At the LAK on r2SCAN geometries level, a Ga atom (bonded to 4 O; 2.66 Å from the defect) at interstitial H (charge +1; as a hydroxyl; nearest metals Ga at 2.4 Å, Ga at 2.5 Å, In at 2.5 Å, Ga at 2.7 Å and Ga at 3.3 Å) in amorphous In-Ga oxide (In:Ga = 1:5) (remark: such values missed their lab check; a learned potential made the glass) shows a ⁷¹Ga C_Q of -19.0 MHz.

According to r²SCAN, a freestanding [100]-oriented nanowire, 0.59 nm in diameter, of OsAl [Pm$\bar{3}$m] (6 atoms/cell, cell formula Al$_{3}$Os$_{3}$, 300 K, I ∥ wire axis) (remark: not checked against measurements; magnetic here, unlike the bulk, perhaps spuriously; its moments gain little, and may vanish with more k-points) has a ballistic conductance of 3.62 G₀, a ballistic conductance normalised to cross-sectional area of 1.04 ×10¹⁵ S/m², a ballistic conductance per unit area relative to bulk of 0.827, a fraction of bulk conductivity at the same constant scattering time of 0.563 and a relative contribution of the majority spin channel to the total ballistic conductance of 30 %.

According to ωB97M-V/SMD//B3LYP-D4, the first intermediate in the aqueous oxidation of the In-P bond of In(OH)2(H2O)-PH2 (a cluster model of InP) by H2O2 (2 further explicit waters, etchant at 1 mol/L, multistep oxidation; at this point: with the bond whole and no new group other than water on the metal after the oxidant has split) has a Wiberg bond index (WBI) for the In-P bond to the departing group of 0.69, an IAO atomic charge at the In centre of 1.38 e and an IAO charge on the leaving P of 0.87 e.

According to r²SCAN, La on Hf's site next to interstitial H in monoclinic HfO2 [P21/c] (charge 0) has a QTAIM charge of a single Hf atom 2.9 Å away from the defect centre of 2.65 e, a QTAIM charge of a single O atom 2.9 Å away from the defect centre of -1.29 e, a QTAIM charge of a single Hf atom 3.2 Å away from the defect centre of 2.64 e, a QTAIM charge of a single O atom 3.3 Å away from the defect centre of -1.36 e, a QTAIM charge of a single O atom 3.4 Å away from the defect centre of -1.34 e and a QTAIM charge of a single O atom 3.6 Å away from the defect centre of -1.35 e.

According to rev-vdW-DF2, the reaction Ru(dmpd)2* + O* → Ru(CH3C(CH2)CHC(CH2)CH2)(dmpd)* + OH* on Ru(10-15) precovered with 5.9 O per nm² (1.69 nm² cell, dmpd: 2,4-dimethylpentadienyl) (remark: this method missed its lab check on clean surfaces' barriers; the layer rearranges into a higher form than its reference, and a lower one may exist; the search may have missed a lower arrangement of the layer; it binds differently on the clean surface; the clean surface's cell may differ in width) has a change in transition-state energy from the clean surface, with both energies relative to the gas of 1.91 eV.

At the r2SCAN+rVV10 level, the reaction GaMe3 → GaMe2* + Me* (dissociative adsorption) on uncovered Ta(110) surface (1.23 nm² simulation cell) shows a Bader net atomic charge on the reacting Ga atom, transition state of 0.59 e and a Bader net atomic charge on the reacting C atom, transition state of -0.55 e.

At the r2SCAN on r2SCAN+rVV10 geometries level, a Cl atom (in ClH2Si; bonded to Si, and to La of the surface) of reacted SiH2Cl2 (split into ClH2Si (on La and O) and Cl (on La)) on adsorbate-free hexagonal La$_{2}$O$_{3}$(0001) (adsorbed at an areal density of 0.83/nm²) (remark: other products may be lower; a little less sure, as it converged slowly) shows a final-state partial charge on Cl from Bader analysis, including the charge of the core hole of 0.00 e and an adsorbate's uptake of Bader electrons in response to core ionisation (overstates the charge transfer) of 0.14.

At the transition-state theory on HSE06-D3(BJ)//r2SCAN+rVV10 level, the reaction Si-H* + SiH3Me → Si-SiH2Me* + H2 (ligand exchange on a hydrogen-ended surface) on Si(100)-(2×1), with one H on each dimer atom (1.18 nm² cell) (remark: not checked against measurements; a lower path may exist) shows a log10 of the barrier-crossing rate in s⁻¹ per vacant site from the gas phase at 100 °C and 1 Torr of -25.5, a log10 of the barrier-crossing rate in s⁻¹ per vacant site from the gas phase at 200 °C and 1 Torr of -19.7, a log10 of the barrier-crossing rate in s⁻¹ per vacant site from the gas phase at 300 °C and 1 Torr of -15.8, a log10 of the barrier-crossing rate in s⁻¹ per vacant site from the gas phase at 400 °C and 1 Torr of -13.1, a log10(k/s⁻¹) from the adsorbed state at 100 °C of -19.9 and a log10(k/s⁻¹) from the adsorbed state at 200 °C of -13.3.

According to r²SCAN, an O atom (neighbours Ga at 2.02 Å (which has 5 O), In at 2.08 Å (5 O), In at 2.10 Å (5 O), Zn at 2.40 Å (5 O); 2.55 Å from the defect) at an O vacancy with one H 2.2 Å away (charge -1; as H on metal; the missing O was bonded to 1 In, 1 Ga and 1 Zn; the metals nearest to the vacant site are In at 1.6 Å, Ga at 1.7 Å, Zn at 2.5 Å, Zn at 2.7 Å and Ga at 3.7 Å) in am-InGaZnO$_{4}$ (remark: not checked against measurements; a learned potential made the glass; metals trap two of the electrons, and in HSE06 such forms are almost never as stable as charge +1; without the cell's charged background, about 0.2 eV higher per unit of positive charge; with the core hole its sign may differ) has an initial-state chemical shift of the O 1s binding energy from its mean in the defect-free film of -0.24 eV and an O 1s binding energy shift without final-state effects, relative to the same atom in the absence of the defect of -1.04 eV.

According to binary-encounter-Bethe (BEB) theory on G0W0 levels//ωB97X-D3(BJ), gaseous TeBr2 (name: tellurium dibromide) (remark: not checked against measurements) has an electron-impact total ionization cross section (TICS) at 10 eV of 0.450 Å², an electron-impact total ionization cross section (TICS) at 12 eV of 1.41 Å², an electron-impact total ionization cross section (TICS) at 15 eV of 4.05 Å², an electron-impact total ionization cross section (TICS) at 20 eV of 7.65 Å², an electron-impact total ionization cross section (TICS) at 30 eV of 11.8 Å² and an electron-impact total ionization cross section (TICS) at 50 eV of 14.1 Å².

At the ωB97X-D3(BJ) level, the gas-phase protolysis Ta(CH3O)(CH3)3Cl + CH3OH → Ta(CH3O)2(CH3)3 + HCl shows a Δ$_{r}$S(298 K, 1 bar) of -13.7 J/(mol K) and a ΔZPVE from reactants to products of -11.2 kJ/mol.

According to transition-state theory on PBEsol with r2SCAN+rVV10's prefactor, an adsorbed Sb monomer at a type-B step (triangular microfacet) on Au(111) (remark: the same calculation in r2SCAN+rVV10 missed its lab check on barriers; only a scale, as the barrier is under 3 kT) has a terrace diffusion hop rate per path at 400 °C of 2.3e+11 s⁻¹.

According to r2SCAN+rVV10//rev-vdW-DF2, AlClF(a) → AlCl(a) + F(a) on RuAl(110)-Al/Ru (remark: the same calculation in rev-vdW-DF2 missed its lab check; the slab's lower magnetic state isn't used; the top lies below the separated reactants or products) has an energy barrier for the surface reaction from the adsorbed initial state of 0.59 eV.

At the HSE06-D3(BJ)//r2SCAN+rVV10 level, the reaction In(CH3)2* + H* → InCH3* + CH4(g) (elimination from an adsorbed fragment; the group's CH3 leaves with the other site's H) at two bonded surface atoms (Ga-H and N-In(CH3)2) on otherwise adsorbate-free GaN(10$\bar{1}$0) surface (1.32 nm² simulation cell) (remark: not checked against measurements; the surface rearranged as it relaxed) shows an activation energy of 2.56 eV and an energy barrier of the reverse surface reaction, from adsorbed products of 2.30 eV.

At the HSE level, Al on C's site next to O on C's site in C [Fd-3m] (charge 0, spin 1/2, about Cs symmetry, nucleus: C with 3 C at 1.48 to 1.50 Å, with the most spin) shows an A(¹³C) principal value (smallest in magnitude) of 68.3 MHz, a principal ¹³C hyperfine coupling constant of intermediate magnitude of 68.9 MHz, a ¹³C hyperfine principal value A$_{zz}$ (largest in magnitude) of 302 MHz and a core-polarization contribution to the ¹³C isotropic hyperfine coupling constant of -93.2 MHz.

At the r²SCAN level, AlP (space group F-43m) doped with 3.8×10²⁰ cm⁻³ Mg occupying 1.56% of the Al sublattice (non-SOC calculation, ordered array of neutral impurities, host at its undoped r2SCAN lattice constants) (remark: not checked against measurements; one dopant per cell can't show mixed charge states) shows a no. of itinerant holes per dopant atom of 1.

At the HSE06-D3(BJ)//r2SCAN+rVV10 level, a neutral S atom on C's site in H-terminated diamond(110) (1.07 nm² simulation cell) (remark: r2SCAN+rVV10 missed its lab check; a carrier lies partly on the slab's underside; its electronic state is in doubt; the reference's carrier lies at the surface, so it depends on that one's depth) shows a surface segregation energy from the fifth atomic layer (negative if favorable) of -6.21 eV, a segregation energy, E(atomic layer 3) − E(atomic layer 5) of -0.52 eV and an E$_{seg}$(5→4) (negative = favourable) of -0.11 eV.

At the RPBE//rev-vdW-DF2 level, the reaction H2* → 2 H* on Ru/Si-terminated CsCl-type RuSi(110) precovered with 8.2 Cl per nm² (0.97 nm² cell) (remark: the surface itself rearranges; the layer rearranges into a lower form than its reference; the layer has a lower arrangement that the search missed; the search may have missed a lower arrangement of the layer) shows a reverse activation barrier from the separately adsorbed products of 0.36 eV.

According to rev-vdW-DF2, the band of the N-C stretch of CH2 bonded to C and N (mixed with the rock of CH3 bonded to N; the higher in wavenumber of 2 such; one mode per cell) at the reacting site after the step Ge-H* + Hf(NEtMe)4 → Ge-Hf(NEtMe)3* + HNEtMe on H/Ge(100)-(2×1) at 1 ML coverage (one H on each dimerized Ge) (slab model with a cell area of 1.3 nm²) (remark: the product may have lower forms) has a harmonic frequency of 1231 1/cm.

At the harmonic transition-state theory on optB88-vdW//rev-vdW-DF2 level, the surface step SiHI$_{3}$* → SiHI$_{2}$* + I* on the Ni termination of δ-Ni$_{2}$Si(100) (cell axes b < a < c) covered beforehand with 2.9 PF$_{3}$ per nm² (periodic surface cell of 1.05 square nanometres) (remark: the same calculation in rev-vdW-DF2 missed its lab check on clean surfaces' barriers; the layer rearranges into a higher form than its reference, and a lower one may exist; an adsorbate has partly split; an adsorbed state may be short-lived) shows a log10(k$_{1}$/s⁻¹), forward step, T = 200 °C of 9.7, a log10(k$_{1}$/s⁻¹), forward step, T = 300 °C of 10.2 and a log10(k$_{1}$/s⁻¹), forward step, T = 400 °C of 10.5.

At the HSE06 on r2SCAN geometries level, a Ga atom (neighbours O at 1.86, 1.88, 1.94 and 2.30 Å; nearest metal Ga at 2.97 Å; 1.69 Å from the defect) with the most spin in its sphere at an O vacancy with one H 2.7 Å away (charge 0; as H on metal; the missing O was bonded to 1 In, 1 Ga and 2 Zn; the metals nearest to the vacant site are Ga at 1.7 Å, In at 2.0 Å, Zn at 2.8 Å, Zn at 3.0 Å and Zn at 3.0 Å) in amorphous In-Ga-Zn oxide (In:Ga:Zn = 3:1:2) (remark: not checked against measurements; a learned potential made the glass; it may ionize in a larger cell; this method's Ga and In couplings were 30 to 70% too small in two measured radicals; the isotropic part lacks core polarization; this form is never the stable one in HSE06) shows a ⁶⁹Ga isotropic HFC constant of 1869 MHz, a principal ⁶⁹Ga hyperfine coupling constant of smallest magnitude of 1802 MHz, a ⁶⁹Ga hyperfine coupling A$_{yy}$ (intermediate-magnitude principal value) of 1803 MHz and a principal ⁶⁹Ga HFCC (largest in magnitude) of 2001 MHz.

According to LAK on r2SCAN geometries, an O atom (bonded to 2 In and 1 Zn; to 3 In and 1 Zn without the defect; 3.92 Å from the defect) at interstitial H (charge +1; as a hydroxyl; nearest metals Zn at 2.3 Å, Zn at 2.4 Å, In at 2.7 Å, Zn at 2.9 Å and In at 2.9 Å) in amorphous In-Zn-O with In:Zn = 2:1 (remark: such values missed their lab check; a learned potential made the glass) has an oxygen-17 quadrupolar coupling C_Q of 2.40 MHz.

At the r2SCAN molecular dynamics level, the recoil ejection of Cl from the surface of clean Cu(100) + 7.9 Cl/nm² (outermost Cl atom with 4 Cl-Cu bonds to the surface, recoil along the outward surface normal, 1.01 nm² cell, 0 K) (remark: this method missed its lab check on differences between elements' cohesive energies; the fragment may still share charge with the slab where its flight was stopped) shows a recoil energy threshold of 3.41 eV and a ratio of threshold recoil energy to frozen-atom removal energy of 1.05.

At the rev-vdW-DF2 level, the band of the antisymmetric C-H stretch of CH3 bonded to Si (6 modes per cell) at the reacting site before the step O-SiMe3* + InMe3 → O-InMe2* + SiMe4 (earlier: SiMe3(NMe2) binds at O-H and loses NMe2 as HNMe2) on SiO$_{2}$(101) (α-cristobalite, 4.9 single silanols/nm²) (slab model with a cell area of 1.6 nm²) shows a d$_{avg}$ of the bonds involved in the stretching mode of 1.103 Å.

At the rev-vdW-DF2 level, CH$_{2}$CCHNCH$_{2}$ on the θ-CuAl$_{2}$(101) surface terminated by Al and Cu shows a shortest C–Al bond length between adsorbate and surface of 2.05 Å, a shortest C–Cu bond length between adsorbate and surface of 2.01 Å, a shortest N–Al bond length between adsorbate and surface of 1.89 Å, a maximum C-C bond length within the adsorbate of 1.52 Å and a d$_{max}$(C-N) within the adsorbate of 1.46 Å.

At the RPBE on rescaled r2SCAN geometries level, the Al-S complex formed by replacing two Mo atoms with one Al and one S in molybdenum [Im$\bar{3}$m] (cell with 108 lattice sites, actual separation 3.07 Å, nominal site separation 3.15 Å, 4 mutual host neighbours) (remark: the same calculation in r2SCAN missed its lab check on indium's pairs in Cu and Ag; may not be converged with the k-mesh) shows a binding energy (positive for attraction) of -0.115 eV.

At the PBEsol on HSE06 geometries level, Zn on B's site in BN [F-43m] (charge 0, spin 1/2, about C3v symmetry, nucleus: B with 4 N at 1.53 to 1.57 Å, 1.53 Å from the atom with the most spin, mean of 3 alike) shows an a$_{iso}$(¹¹B) of -8.00 MHz, a ¹¹B anisotropic hyperfine constant b (A∥ = a + 2b) of 0.92 MHz, a nuclear quadrupole coupling constant of ¹¹B of 0.26 MHz and a local spin population from Voronoi analysis of 0.001 electrons.

According to HSE06 ΔSCF on r2SCAN+rVV10 geometries, a surface Zr atom (bonded to 5 O, and to F of the adsorbate; 1.0 Å below the adsorbate-free surface's top heavy atom) beside the adsorbed product of the step WF5* → WF4* + F* (earlier: WF6 dissociates at its bond to F) on bare monoclinic-phase ZrO$_{2}$ ($\bar{1}$11) substrate (adsorbed at an areal density of 0.75/nm²) (remark: its lab check passed, but had no case like this; the product may have lower forms; less sure for a transition metal in a compound) has a Zr 3d5/2 binding energy shift relative to the substrate peak of 0.52 eV.

At the rev-vdW-DF2//r2SCAN+rVV10 level, the etch step (*N)2(*NH)Si(OH) + HCOOH(g) → (*N)(*NH)Si(OCHO)(OH) + *NH (HCOOH breaking the Si-N back bond (to *N)) on (0001) surface of β-Si$_{3}$N$_{4}$ terminated by NH$_{2}$ (6.0 nm⁻²) and NH (6.0 nm⁻²) (lateral cell size: 1.50 nm²) (remark: r2SCAN+rVV10 missed its lab check on barriers; a higher saddle may lie on the way) shows a barrier height relative to the separated reactants of 1.20 eV.

At the HSE06 on r2SCAN geometries level, an In atom (bonded to 6 O at 2.11 to 2.45 Å) in amorphous In-Ga-O with In:Ga = 3:1 (defect-free, melt-quenched sample 6) (remark: such values missed their lab check, which had only other elements; a learned potential made the glass) shows a ¹¹⁵In NQCC (C_Q) of 205 MHz.

At the optB88-vdW//rev-vdW-DF2 level, the reaction Rh(EtCp)(cod)* → Rh(cod)* + (EtCp)* on Rh(100) (cod: 1,5-cyclooctadiene) (remark: this method puts whole depositions too far uphill; an adsorbed state has a lower form, perhaps behind a barrier) shows a Δ$_{r}$E for separately adsorbed species of -2.59 eV.

At the r2SCAN+rVV10 level, the reaction In-O + HBr → In-Br + H-O of one molecule with one In-O bond in In$_{2}$O$_{3}$ in non-crystalline form (single 2.06 Å bond picked for low TS energy, attacked In 5-fold coordinated by O, leaving O 3-fold coordinated by In with its other bonds at 119° and 122° to this one) (remark: a learned potential made the glass; other bonds change too; the molecule falls apart with no barrier; the attacked bond doesn't fully break; includes a lasting rearrangement of the glass) shows a ZPE correction to ΔE$_{rxn}$ (relative to the separated gas molecule and glass) of 0.17 eV.